First-principles data

LDA gives C$_{28}$H$_{16}$N$_{2}$ (C2/c, no. 15) (strained +2.4% in shear between [010] and [001]) a calculated lowest direct bandgap of 1.548 eV. HSE06+D3(BJ) gives C6H2Br2N2O (P212121) a calculated lowest direct bandgap of 2.860 eV. r2SCAN predicts that BaAu$_{2}$ (P6/mmm, no. 191) has an enthalpy of formation of -0.8 eV atom⁻¹. r2SCAN+D3(BJ) gives AuSnBi (C2) a DOS within ~0.2 eV of E$_{F}$ of 0.434 states/eV per atom. SOGGA11 gives RbCuC2 (P4/mmm) (remark: doubtful: it relaxed to a cell whose proportions differ from the given one's by over 8%) a calculated E$_{g}$ of 2.3 eV. PBEsol+DMFT gives MoWPt$_{4}$ (C2/m, no. 12) (ε$_{biax}$ = -1.6% in the (100) plane) a largest paramagnetic-state d-shell local moment at long times of 0.141 Bohr magnetons, a maximum equal-time d-shell moment of 1.772 Bohr magnetons and a quasi-particle mass in units of the bare band mass of 1.042. LDA predicts that HfTiCo2Ge4 (P4mm) (remark: doubtful: it includes the strain energy of another functional's geometry) has an enthalpy of formation of -0.5 eV atom⁻¹. rVV10 predicts that UNiC$_{2}$ (P4/nmm, no. 129) has a net spin moment of 0.3 Bohr magnetons per atom. r2SCAN+rVV10 gives Sn$_{4}$S$_{2}$OSe$_{3}$Te$_{2}$ (Pm, no. 6) (ε$_{biax}$ = +1.6% in the (001) plane) a cell volume per atom of 26 Å^3/atom. OFR2 predicts that L12 Ni$_{3}$In (strained +4.5% in shear between [001] and [110]) has a DOS within ~0.2 eV of E$_{F}$ of 0.859 states/eV per atom, a Fermi-surface average of v$_{F}$ of 2.589 10⁵ m/s, a spin polarisation near the Fermi level of -57.78 %, a maximum local spin moment of 0.277 Bohr magnetons, an E$_{strained}$ − E$_{unstrained}$ of 8.482 meV/atom and a σ$_{shear}$ of 4.847 GPa. r2SCAN gives LaScPd$_{2}$InGa (P2$_{1}$/m, no. 11) a cell volume per atom of 21 Å^3/atom. LAK predicts that GeSi$_{13}$ (Cm, no. 8) has a m$_{h}$* (harmonic average over directions) of 0.228 m_0.